Computed values

1. tetragonal Pt4Ta (I4/m), (100)-oriented surface, slab thickness = 12.5 Å: HSE06 hybrid DFT (remark: doubtful: it includes the strain energy of another functional's geometry) surface energy γ 2.28 J/m²
2. hexagonal MgO (P63mc), (11-20)-oriented surface, slab thickness = 4.9 Å: HSE06 hybrid DFT surface energy γ 1.44 J/m² [experiment: MgO (Fm-3m): mean surface energy = 1 J/m² (298 K)]
3. tetragonal Pt8Sn (I4/mmm), (100)-oriented surface, slab thickness = 8.4 Å: r2SCAN meta-GGA surface energy γ 2.01 J/m²
4. tetragonal AlAsIn4P4 (I-4m2), (100)-oriented surface, slab thickness = 6.2 Å: HSE06 hybrid DFT (remark: doubtful: it includes the strain energy of another functional's geometry) surface energy γ 0.75 J/m²
5. monoclinic LaS3Y (P21/m), (100)-oriented surface, slab thickness = 15.6 Å: HSE06 hybrid DFT surface energy γ 0.54 J/m²
6. orthorhombic AgHfSc (Pnma), (001)-oriented surface, slab thickness = 18.1 Å: HSE06 hybrid DFT (remark: doubtful: it includes the strain energy of another functional's geometry) surface energy γ 2.19 J/m²
7. cubic AsNi2 (Fm-3m), (111)-oriented surface, slab thickness = 15.6 Å: DFT-LDA (remark: doubtful: it includes the strain energy of another functional's geometry) surface energy γ 1.02 J/m²
8. Ta2W3Mo4 (P-3m1), (11-20) surface, 8.9 Å film: HSE06 hybrid DFT (remark: doubtful: it includes the strain energy of another functional's geometry) surface energy γ 3.41 J/m²
9. BaSn2O3 (Imma), (001) surface, 15.4 Å film: optPBE-vdW surface energy γ 0.36 J/m²
10. tetragonal Br2Cl4Cs2S (I4/mmm), (100)-oriented surface, slab thickness = 11.1 Å: r2SCAN meta-GGA surface energy γ 0.13 J/m²
11. ZrCd3 (Pm-3m), (111) surface, 7.5 Å film: HSE06 hybrid DFT (remark: doubtful: it includes the strain energy of another functional's geometry) surface energy γ 1.21 J/m²
12. monoclinic Bi2O2Se (C2/c), (001)-oriented surface, slab thickness = 11.5 Å: DFT (PBEsol) surface energy γ 0.53 J/m²